Np1 S4 Zr1 [C2/m]
functional: r²SCAN+rVV10 shifted to the HSE06 gap
refractive index extrapolated to infinite wavelength: 2.60
electronic part of the relative permittivity (ε_el): 6.75
optical constant n at 589 nm: 2.84
static electronic birefringence: 0.385
Δn(589 nm): 0.493
photon energy at which the direct absorption coefficient reaches 1 μm⁻¹: 2.48 eV

Ca3 O13 P4 [C2/c]
functional: r²SCAN shifted to the HSE06 gap
refractive index extrapolated to infinite wavelength: 1.63
electronic part of the relative permittivity (ε_el): 2.65
optical constant n at 589 nm: 1.64
static electronic birefringence: 0.025
Δn(589 nm): 0.026
V_d: 77

Cu1 O7 P2 Pd1 [C2]
functional: r²SCAN shifted to the HSE06 gap
refractive index extrapolated to infinite wavelength: 1.84
electronic part of the relative permittivity (ε_el): 3.40
optical constant n at 589 nm: 1.90
static electronic birefringence: 0.296
Δn(589 nm): 0.349
V_d: 19

Br2 Cl4 Po1 Rb2 [I4/m]
functional: r²SCAN shifted to the HSE06 gap+SOC
refractive index extrapolated to infinite wavelength: 2.01
electronic part of the relative permittivity (ε_el): 4.04
optical constant n at 589 nm: 2.17
static electronic birefringence: 0.158
Δn(589 nm): 0.259
V_d: 5.9

Br2 Pa1 Se1 [P21/m]
functional: r²SCAN+rVV10 shifted to the HSE06 gap
refractive index extrapolated to infinite wavelength: 2.06
electronic part of the relative permittivity (ε_el): 4.24
optical constant n at 589 nm: 2.14
static electronic birefringence: 0.156
Δn(589 nm): 0.184
photon energy at which the direct absorption coefficient reaches 1 μm⁻¹: 2.56 eV

Li3NdHo2Se6 [C2/m]
functional: r²SCAN shifted to the HSE06 gap
refractive index extrapolated to infinite wavelength: 2.47
electronic part of the relative permittivity (ε_el): 6.12
optical constant n at 589 nm: 2.65
static electronic birefringence: 0.112
Δn(589 nm): 0.152
photon energy at which the direct absorption coefficient reaches 1 μm⁻¹: 3.39 eV

As1 Ba1 O6 V1 [P21/c]
functional: r²SCAN shifted to the HSE06 gap
refractive index extrapolated to infinite wavelength: 1.93
electronic part of the relative permittivity (ε_el): 3.72
optical constant n at 589 nm: 1.98
static electronic birefringence: 0.118
Δn(589 nm): 0.135
V_d: 25

Ca1 I4 Pb1 [C2/m]
functional: r²SCAN shifted to the HSE06 gap+SOC
refractive index extrapolated to infinite wavelength: 2.26
electronic part of the relative permittivity (ε_el): 5.12
optical constant n at 589 nm: 2.45
static electronic birefringence: 0.068
Δn(589 nm): 0.117
V_d: 7.2

SrS2 (strontium disulfide) [Immm]
functional: r²SCAN+rVV10 shifted to the HSE06 gap
refractive index extrapolated to infinite wavelength: 2.12
electronic part of the relative permittivity (ε_el): 4.48
optical constant n at 589 nm: 2.20
static electronic birefringence: 0.445
Δn(589 nm): 0.507
photon energy at which the direct absorption coefficient reaches 1 μm⁻¹: 2.82 eV

H5 K3 Pd1 [P4/mbm]
functional: r²SCAN shifted to the HSE06 gap
refractive index extrapolated to infinite wavelength: 1.75
electronic part of the relative permittivity (ε_el): 3.07
optical constant n at 589 nm: 1.81
static electronic birefringence: 0.028
Δn(589 nm): 0.026
V_d: 19

Li3PmSc2S6 [C2/m]
functional: r²SCAN shifted to the HSE06 gap
refractive index extrapolated to infinite wavelength: 2.42
electronic part of the relative permittivity (ε_el): 5.84
optical constant n at 589 nm: 2.57
static electronic birefringence: 0.131
Δn(589 nm): 0.172
V_d: 12

C8H18N10S2 [P-1]
functional: r²SCAN+rVV10 shifted to the HSE06 gap
refractive index extrapolated to infinite wavelength: 1.79
electronic part of the relative permittivity (ε_el): 3.22
optical constant n at 589 nm: 1.86
static electronic birefringence: 0.412
Δn(589 nm): 0.530
photon energy at which the direct absorption coefficient reaches 1 μm⁻¹: 3.34 eV